DFT results

* GdFeO3-type BiMnO3: DFT (r2SCAN) total magnetic moment per atom 0.80 μB per atom [measured: BiMnO3 (phase not stated): saturation moment per atom 0.72 μB (polycrystal, bulk)]
* ordered In0.5Ga0.5Se, two-dimensional structure, in-plane uniaxial ε = +1.6%, ⊥ shortest lattice translation: HSE06+D3(BJ) (remark: doubtful) EA 4.21 eV
* monoclinic Tl5Ga3 [C2/m]: DFT-PBEsol ΔH_f 0.11 eV per atom
* orthorhombic Ga3N2As [Imm2]: r2SCAN+D3(BJ) N(E) within ~0.2 eV of E_F 0.027 states/eV per atom
* CsCl-type NaCl: PET-OMat-S+D3(BJ) (machine-learned potential) energy difference ΔE vs. the rock salt (B1) structure 135.4 meV/atom
* Heusler MnRh2Sn [Fm-3m]: WC N(E) within ~0.2 eV of E_F 0.481 states/eV per atom, average electron speed at the Fermi level 4.221 10⁵ m/s, spin polarization P close to the Fermi level 11.04 %, highest spin magnetic moment among all atomic sites 3.735 μ_B
* rhombohedral PbMg4SeTe4 [R3m]: DFT (r2SCAN) density ρ 4.322 g/cm³, average distance from each atom to its closest neighbor 2.760 angstrom, unit cell dimension a 4.510 angstrom, c-axis lattice parameter 58.49 angstrom, mean Mg-site bond distance (CN = 4) 2.753 angstrom
* rhombohedral PbTiN2 [R-3m]: DFT (r2SCAN) N(E) within ~0.2 eV of E_F 0.134 states/eV per atom